1. AuPd₄ (Immm): r2SCAN meta-GGA ρλ along the worst axis 10.1 ×10⁻¹⁶ Ω m², degree of transport spin polarisation 20 %
2. BiLa₃Rb₄Se₈ (R-3m): r²SCAN+rVV10 B/G 1.75, longitudinal sound velocity vL 3.60 km s⁻¹, transverse sound velocity 2.05 km s⁻¹, Debye sound velocity vD 2.28 km s⁻¹, TD 211 K, κ_min 0.42 W m-1 K-1
3. ClHg₂Sb₃ (C2/c): r²SCAN+rVV10 EFG Vzz (Cl) -4.66 ×10²¹ V/m², EFG asymmetry (Cl) 0.22, magnitude of the Cl quadrupole coupling constant 9.20 MHz, Cl NQR frequency ν_NQR (highest line) 4.64 MHz
4. Ge₂NiSnSr (I4mm): r2SCAN meta-GGA (remark: metallic, and in good metals electrons carry most of the heat) Wiedemann–Franz electronic thermal conductivity at 300 K 40 W m-1 K-1, B/G 2.17, longitudinal sound velocity vL 4.33 km s⁻¹, transverse sound velocity 2.32 km s⁻¹, Debye sound velocity vD 2.59 km s⁻¹, TD 280 K, κ_min 0.66 W m-1 K-1
5. Ir₃SnSr₂ (R-3m): r2SCAN meta-GGA cell volume per atom 20.5 Å3/atom
6. Ge₂Sb₂TaZr (P4mm): r2SCAN meta-GGA cell volume per atom 20.1 Å3/atom
7. Fe4RhAl5 (Pmmm): r2SCAN meta-GGA (remark: metallic, and in good metals electrons carry most of the heat) B/G 1.64, longitudinal sound velocity vL 6.58 km s⁻¹, transverse sound velocity 3.82 km s⁻¹, Debye sound velocity vD 4.24 km s⁻¹, TD 541 K, κ_min 1.5 W m-1 K-1
8. AlCrGe (Fdd2): r2SCAN meta-GGA heat of formation -0.05 eV atom⁻¹